DFT results

According to HSE12, Ga5P4Sb (Cm) has a computed band gap Eg of 1.74 eV.